DFT results

| crystal | symmetry | case | method | result |
|---|---|---|---|---|
| AgAuNiSr | R3m, no. 160 | - | MACE-MPA-0 (machine-learned potential) | formation enthalpy -0.21 eV atom⁻¹ |
| CaNiSi | P4/nmm, no. 129 | - | DFT-r2SCAN | formation enthalpy -0.58 eV atom⁻¹ |
| Mg2S4SeZn3 | R3m, no. 160 | - | N12-SX | computed lowest direct bandgap 3.038 eV |
| NaSe2Y | P-3m1, no. 164 | in the NaInSe2 lattice | DFT-r2SCAN | average nearest-neighbor distance 2.865 Å; avg. NN distance at the Y site (6 neighbors) 2.834 Å |
| CaCd2Te5Zn2 | Imm2, no. 44 | - | DFT-PBEsol | cell volume per atom 33.1 A^3/atom |
| Al2BGaN4 | I-4, no. 82 | at p = 6 GPa | TM | cell volume per atom 9.1 A^3/atom |
| IrRhSnTi | I-4m2, no. 119 | - | DFT-r2SCAN | formation enthalpy -0.73 eV atom⁻¹ |
| AgAl2NaS4 | I-4, no. 82 | (001) biaxial strain, ε = +1% | CHGNet 0.3.0 (machine-learned potential) | E(ε) − E(0) 0.412 meV per atom; mean in-plane normal stress in the tension-positive convention 0.267 GPa |